Crystal; Space group; System; observed; Method; Remark; Formation enthalpy [eV per atom]
trigonal In3PSb2; P3m1, #156; -; -; rVV10; doubtful: it includes the strain energy of another functional's geometry; -0.06
WZ aluminium arsenide; -; -; AlAs (F-43m): formation enthalpy -27 kcal/mol, or -0.585 eV/atom; PBE+D3(BJ); -; -0.41
trigonal ordered Ta0.5Nb0.5C; P-3m1, #164; -; -; PBEsol; -; -0.56
rhombohedral SnTiBiLiO6; R3, #146; 2 + 2 superlattice; -; LDA; doubtful: it includes the strain energy of another functional's geometry; -2.29
C15 ZrV2; Fd-3m; -; -; r²SCAN; -; 0.08
tetragonal CrTiN2; P4/mmm, #123; 1 + 1 superlattice; -; PBE; doubtful: it includes the strain energy of another functional's geometry; -1.07
ScGaO3; P63/mmc; -; -; WC; -; -2.75
NbWS2Se2; Pm; 2 + 2 superlattice; -; PBE+D3(BJ); -; -0.87